Q: What does PET-OMat-S (machine-learned potential) give for Ni2AuCu (P4/mmm, #123)?
A: The formation energy is 0.06 eV/atom.

Q: What does DFT (LDA) give for NbZr2CN2 (Imm2, #44) (remark: doubtful: it includes the strain energy of another functional's geometry)?
A: The formation energy is -1.75 eV/atom.

Q: What does DFT (PBEsol) give for K2ScInI4Br2 (P-1, #2) (fixed Rb2ScInI4Br2 cell) (remark: without LO-TO splitting)?
A: The highest zone-center phonon is 236 cm-1.

In the lab, LaSeF (P4/nmm) shows a = 4.14, c = 7.17 Å (β, PbFCl type).
Task: estimate the DFT (r2SCAN) result for tetragonal lanthanum fluoroselenide.
Answer: lattice constant a 4.153 Å, lattice constant c 7.163 Å, density 6.369 g/cm³ and mean distance to the nearest neighbour 2.760 Å